Calculated properties

Q: What does HSE06@PBE give for K4ZnP2 (space group R-3m) (+1% biaxial strain in the (0001) plane)?
A: The calculated minimum direct energy gap is 1.720 eV.

Q: What does GLLB-SC give for TiO2 (space group P3221)?
A: The calculated minimum direct energy gap is 5.947 eV.
In the lab, TiO2 (anatase, I41/amd) shows a smallest direct gap of 3.5 eV.